compound; functional; remark; result
SrSn0.25Ti0.75O3/La0.5Bi0.5Al0.5Ga0.5O3 on SrTiO3(001); a dielectric-dependent hybrid + SOC; -; "valence band offset ΔE_v (positive if lower in La0.5Bi0.5Al0.5Ga0.5O3) -0.467 eV; calculated band gap E_g of SrSn0.25Ti0.75O3 3.81 eV; calculated band gap E_g of La0.5Bi0.5Al0.5Ga0.5O3 4.21 eV"
strontium hafnate/Ba0.5Pb0.5Hf0.75Ti0.25O3 interface, pseudomorphic on KNbO3(001); a dielectric-dependent hybrid + SOC; -; "valence band offset ΔE_v (positive if lower in Ba0.5Pb0.5Hf0.75Ti0.25O3) -1.14 eV; calculated band gap E_g of SrHfO3 6.32 eV; calculated band gap E_g of Ba0.5Pb0.5Hf0.75Ti0.25O3 3.67 eV"
SrSnO3/BiAl0.25Sc0.75O3 on AgNbO3(001); a dielectric-dependent hybrid + SOC; -; "valence band offset ΔE_v (positive if lower in BiAl0.25Sc0.75O3) -1.77 eV; calculated band gap E_g of SrSnO3 4.66 eV; calculated band gap E_g of BiAl0.25Sc0.75O3 3.36 eV"
β-AlGaO3/β-Al0.75In0.5Ga0.75O3 interface, pseudomorphic on β-Ga2O3(001); a dielectric-dependent hybrid + SOC; this method failed a lab check: barrier for holes; valence band offset ΔE_v (positive if lower in β-Al0.75In0.5Ga0.75O3) -0.241 eV
β-Al0.25Ga1.75O3/β-Ga2O3 on β-Ga2O3(001); a dielectric-dependent hybrid + SOC; this method failed a lab check: barrier for holes; valence band offset ΔE_v (positive if lower in β-Ga2O3) -0.0136 eV